AlB2-type HfB2 / LDA / electronic density of states near the Fermi level (within about 0.2 eV): 0.097 states/eV per atom
LaPd2Ga3 [P6/mmm] / r2SCAN / electronic density of states near the Fermi level (within about 0.2 eV): 0.383 states/eV per atom
Ti2CN [Pmm2], +1.6% uniaxial strain along [010], other dimensions held / PBE / electronic density of states near the Fermi level (within about 0.2 eV): 0.743 states/eV per atom / mean Fermi velocity ⟨vF⟩: 2.245 10⁵ m/s / strain energy: 3.565 meV atom⁻¹ / uniaxial normal stress (compression negative): 6.619 GPa
α-W / r2SCAN / electronic density of states near the Fermi level (within about 0.2 eV): 0.396 states/eV per atom / mean Fermi velocity ⟨vF⟩: 8.707 10⁵ m/s / GH: 159.4 GPa / Young's modulus E in the Hill approximation: 412.0 GPa / elastic tensor component C11: 571.7 GPa / elastic tensor component C12: 209.6 GPa; vs experiment: shear modulus = 148 GPa (polycrystal, 293 K), Young's modulus = 407 GPa (bcc, 293 K), C11 = 501 GPa (bcc, single crystal, 298 K), C12 = 198 GPa (bcc, single crystal, 298 K)
BaFe2PAs [I4mm] / PBEsol / electronic density of states near the Fermi level (within about 0.2 eV): 0.556 states/eV per atom
BaNi2PAs [P4mm], -0.8% uniaxial strain along [110] / PBE / electronic density of states near the Fermi level (within about 0.2 eV): 0.788 states/eV per atom / electron spin polarization in an energy window around EF: -44.95 % / maximum local spin moment: 0.224 μB / strain energy: 0.259 meV atom⁻¹ / uniaxial normal stress (compression negative): -0.493 GPa
MnVN2Br2 [P-6m2], +1.5% biaxial strain in the (0001) plane, other dimensions held / r2SCAN / electronic density of states near the Fermi level (within about 0.2 eV): 0.360 states/eV per atom / electron spin polarization in an energy window around EF: 81.54 % / maximum local spin moment: 4.398 μB
ScZrC2 [R-3m], on the lattice of ScTiC2 / PBEsol / electronic density of states near the Fermi level (within about 0.2 eV): 0.387 states/eV per atom / mean Fermi velocity ⟨vF⟩: 6.577 10⁵ m/s
AgBiO3 [R-3], +1.2% uniaxial strain along [0001] / r2SCAN / electronic density of states near the Fermi level (within about 0.2 eV): 0.619 states/eV per atom / strain energy: 0.305 meV atom⁻¹ / uniaxial normal stress (compression negative): 0.619 GPa
rock salt ErS, +1.2% uniaxial strain along [001] / WC (remark: not the ground state) / electronic density of states near the Fermi level (within about 0.2 eV): 7.540 states/eV per atom / mean Fermi velocity ⟨vF⟩: 0.307 10⁵ m/s / electron spin polarization in an energy window around EF: -97.51 % / maximum local spin moment: 2.287 μB
HfTe2 [P-3m1], +1% biaxial strain in the (0001) plane / PBE+rVV10L / electronic density of states near the Fermi level (within about 0.2 eV): 0.264 states/eV per atom / mean Fermi velocity ⟨vF⟩: 4.370 10⁵ m/s / strain energy: 1.363 meV atom⁻¹ / average of the two in-plane principal stresses (tension taken as positive): 0.764 GPa
Ni2InSb [Immm] / PBE / electronic density of states near the Fermi level (within about 0.2 eV): 0.555 states/eV per atom / mean Fermi velocity ⟨vF⟩: 4.816 10⁵ m/s
SbVS4 [P3m1], -1% biaxial strain in the (0001) plane / PBE+D3(BJ) / electronic density of states near the Fermi level (within about 0.2 eV): 0.481 states/eV per atom / electron spin polarization in an energy window around EF: 42.51 % / maximum local spin moment: 1.131 μB / strain energy: 1.813 meV atom⁻¹ / average of the two in-plane principal stresses (tension taken as positive): -1.537 GPa
zinc blende TaC / LDA / electronic density of states near the Fermi level (within about 0.2 eV): 0.361 states/eV per atom / mean Fermi velocity ⟨vF⟩: 6.944 10⁵ m/s / energy relative to the rock-salt phase: 641.5 meV atom⁻¹
W3Mo2N5 [Cm], -0.5% biaxial strain in the (100) plane / PBEsol / electronic density of states near the Fermi level (within about 0.2 eV): 0.505 states/eV per atom / strain energy: 0.984 meV atom⁻¹ / average of the two in-plane principal stresses (tension taken as positive): -3.179 GPa
Fe3AlH [Pm-3m] / LDA / electronic density of states near the Fermi level (within about 0.2 eV): 0.740 states/eV per atom / electron spin polarization in an energy window around EF: -84.71 % / maximum local spin moment: 2.116 μB
PdPtGeSi [Pm], +1% biaxial strain in the (001) plane / PBE / electronic density of states near the Fermi level (within about 0.2 eV): 0.258 states/eV per atom / strain energy: 1.899 meV atom⁻¹ / average of the two in-plane principal stresses (tension taken as positive): 1.897 GPa
beta-Sn [I4_1/amd], -1.5% biaxial strain in the (001) plane / PBEsol / electronic density of states near the Fermi level (within about 0.2 eV): 0.451 states/eV per atom / mean Fermi velocity ⟨vF⟩: 12.93 10⁵ m/s / strain energy: 4.995 meV atom⁻¹ / average of the two in-plane principal stresses (tension taken as positive): -2.020 GPa
SnSi3C2Ge2 [P3m1] / PBE / electronic density of states near the Fermi level (within about 0.2 eV): 0.196 states/eV per atom
Nb2InC MAX phase [P63/mmc], +1.5% biaxial strain in the (11-20) plane / PBEsol / electronic density of states near the Fermi level (within about 0.2 eV): 0.456 states/eV per atom / strain energy: 7.170 meV atom⁻¹ / average of the two in-plane principal stresses (tension taken as positive): 5.116 GPa
Sn3CSi [R3m] / PBE / electronic density of states near the Fermi level (within about 0.2 eV): 0.230 states/eV per atom
WC-type NbN / PBE / electronic density of states near the Fermi level (within about 0.2 eV): 0.114 states/eV per atom / energy relative to the rock-salt phase: -175.1 meV atom⁻¹
LaO [Fm-3m], on the lattice of CeO / PBE / electronic density of states near the Fermi level (within about 0.2 eV): 0.460 states/eV per atom / mean Fermi velocity ⟨vF⟩: 7.491 10⁵ m/s
SrCaRu2O6 [Imm2], +1.5% uniaxial strain along [100], other dimensions held / r2SCAN / electronic density of states near the Fermi level (within about 0.2 eV): 0.286 states/eV per atom / electron spin polarization in an energy window around EF: -99.91 % / maximum local spin moment: 1.439 μB / strain energy: 2.086 meV atom⁻¹ / uniaxial normal stress (compression negative): 4.210 GPa